Calculated properties

| Formula | Symmetry | Theory | Calculated electronic band gap [eV] |
|---|---|---|---|
| InZn$_{2}$Pd$_{4}$Zr | P4/mmm | r²SCAN | 0.00 |
| Mg$_{3}$Te$_{2}$Se | Cc | GW (G₀W₀@r2SCAN) | 4.05 |
| AgCuBa$_{2}$Sb$_{2}$ | P$\bar{6}$m2 | HSE06 | 0.43 |
| Ti$_{3}$MgCe$_{4}$O$_{12}$ | P$\bar{1}$ | r2SCAN+U | 0.77 |
| Na3P3O9·6H2O | P-1 | HSE06 | 7.11 |
| BiCaO$_{2}$F | P2$_{1}$/m | HSE06 | 3.51 |
| Ag$_{9}$Si$_{2}$O$_{11}$N | P1 | HSE06 | 1.51 |
| ZnIrCoZr | F$\bar{4}$3m | r²SCAN | 0.00 |